With r2SCAN meta-GGA, we obtain for Cu3Si (Cmmm) an average Bader charge of Cu of -0.01 e and an average Bader charge of Si of 0.04 e. With r2SCAN meta-GGA, we obtain for ThZnGe2 (I4/mmm, tetragonal) an average Bader charge of Th of 1.71 e, an average Bader charge of Zn of 0.12 e and an average Bader charge of Ge of -0.92 e. Calculations on C12H18N6O (C2/c, monoclinic) with r²SCAN+rVV10 yield an average Bader charge of C of 0.55 e, an average Bader charge of H of 0.13 e, an average Bader charge of O of -1.27 e and an average Bader charge of N of -1.28 e. With r²SCAN+U, we obtain for FeV6Sb3O24 (R3, rhombohedral) an average Bader charge of Fe of 2.06 e, an average Bader charge of V of 2.34 e, an average Bader charge of Sb of 3.21 e and an average Bader charge of O of -1.07 e. Calculations on La4GeSbS2 (P2/m, monoclinic) with r²SCAN+rVV10 yield an average Bader charge of La of 1.60 e, an average Bader charge of Ge of -1.85 e, an average Bader charge of Sb of -1.62 e and an average Bader charge of S of -1.47 e. With r2SCAN meta-GGA, we obtain for Y2Fe2C3 (C2/m, monoclinic) an average Bader charge of Y of 1.73 e, an average Bader charge of Fe of 0.53 e and an average Bader charge of C of -1.50 e. Calculations on RbCd2InCl6 (C2/c) with r²SCAN+rVV10 yield an average Bader charge of Rb of 0.87 e, an average Bader charge of Cd of 1.20 e, an average Bader charge of In of 0.80 e and an average Bader charge of Cl of -0.68 e. Calculations on K3ScGe2O7 (P63/mmc) with r2SCAN meta-GGA yield an average Bader charge of K of 0.85 e, an average Bader charge of Sc of 2.17 e, an average Bader charge of Ge of 2.45 e and an average Bader charge of O of -1.38 e. With r2SCAN meta-GGA, we obtain for Ni8Pt2Sb (C2/m) an average Bader charge of Ni of 0.10 e, an average Bader charge of Pt of -0.55 e and an average Bader charge of Sb of 0.32 e. Calculations on Zr8C3ON4 (R-3m) with r2SCAN meta-GGA yield an average Bader charge of Zr of 1.98 e, an average Bader charge of C of -2.19 e, an average Bader charge of O of -1.51 e and an average Bader charge of N of -1.94 e. With r2SCAN meta-GGA, we obtain for ScPd2Au8 (C2/m, monoclinic) an average Bader charge of Sc of 1.75 e, an average Bader charge of Pd of 0.05 e and an average Bader charge of Au of -0.23 e. With r2SCAN meta-GGA, we obtain for Os2MnAl (Fm-3m, cubic) an average Bader charge of Os of -1.52 e, an average Bader charge of Mn of 0.82 e and an average Bader charge of Al of 2.21 e. With r²SCAN+U, we obtain for CeTiO3Cl (C2/m) an average Bader charge of Ce of 2.16 e, an average Bader charge of Ti of 2.38 e, an average Bader charge of O of -1.26 e and an average Bader charge of Cl of -0.78 e. Calculations on FrCuInF6 (Imma) with r2SCAN meta-GGA yield an average Bader charge of Fr of 0.96 e, an average Bader charge of Cu of 1.46 e, an average Bader charge of In of 2.19 e and an average Bader charge of F of -0.77 e. Calculations on SrZnSi (P6_3/mmc, hexagonal) with r2SCAN meta-GGA yield an average Bader charge of Sr of 1.39 e, an average Bader charge of Zn of -0.26 e and an average Bader charge of Si of -1.13 e. Calculations on VFe2Co (F-43m) with r2SCAN meta-GGA yield an average Bader charge of V of 0.98 e, an average Bader charge of Fe of -0.20 e and an average Bader charge of Co of -0.58 e. With r2SCAN meta-GGA, we obtain for SrMg3Zn2 (P6/mmm) an average Bader charge of Sr of 1.31 e, an average Bader charge of Mg of 1.14 e and an average Bader charge of Zn of -2.36 e. With r²SCAN+U, we obtain for Pb3Fe2F12 (P-1, triclinic) an average Bader charge of Pb of 1.64 e, an average Bader charge of Fe of 2.14 e and an average Bader charge of F of -0.77 e. With r²SCAN+U, we obtain for Fr2RbMoF6 (Fm-3m, cubic) an average Bader charge of Fr of 0.94 e, an average Bader charge of Rb of 0.90 e, an average Bader charge of Mo of 2.14 e and an average Bader charge of F of -0.82 e. Calculations on Co3(C4O4)2(OH)2 (C2/m, monoclinic) with r2SCAN meta-GGA yield an average Bader charge of Co of 1.45 e, an average Bader charge of H of 0.58 e, an average Bader charge of C of 0.88 e and an average Bader charge of O of -1.25 e. Calculations on BaCoGa6 (P4/mmm, tetragonal) with r2SCAN meta-GGA yield an average Bader charge of Ba of 1.14 e, an average Bader charge of Co of -0.32 e and an average Bader charge of Ga of -0.14 e. With r2SCAN meta-GGA, we obtain for ZrPdCuGa (F-43m, cubic) an average Bader charge of Zr of 1.61 e, an average Bader charge of Pd of -1.13 e, an average Bader charge of Cu of -0.45 e and an average Bader charge of Ga of -0.03 e. With r2SCAN meta-GGA, we obtain for BaSrCa2Rh (P4/mmm) an average Bader charge of Ba of 0.57 e, an average Bader charge of Sr of 1.00 e, an average Bader charge of Ca of 1.02 e and an average Bader charge of Rh of -3.47 e. Calculations on Na3Nd2SbSe6 (C2/m) with r²SCAN+rVV10 yield an average Bader charge of Na of 0.86 e, an average Bader charge of Nd of 1.87 e, an average Bader charge of Sb of 1.09 e and an average Bader charge of Se of -1.23 e.